First-principles data

1. pristine Al(111) after an uptake of 3.6 Cl atoms nm⁻², recoil ejection of AlCl from the surface, kick along the outward normal to the group fragment of 1 Al and 1 Cl as a whole, which has 2 Al-Al and 2 Al-Cl bonds to the surface and whose Al lies 1.65 Å below the highest atom, 0.83 nm² cell at 0 K, one trajectory after a recoil of 2.249 eV: r²SCAN molecular dynamics AlCl3 desorption angle, measured from the normal as it comes clear 28 degrees, lateral kinetic energy of AlCl3 as it clears the surface 0.03 eV, internal (rotational + vibrational) kinetic energy of the ejected AlCl3 as it comes clear 0.57 eV, kinetic energy in the slab upon escape of the AlCl3 species 0.36 eV, max. displacement in the slab as the AlCl3 group gets clear 0.28 Å